DFT results

Formula; Symmetry; Theory; Cell volume per atom [Å³ per atom]
monoclinic Al3 B5 N8; Pm; PBE+D3(BJ); 10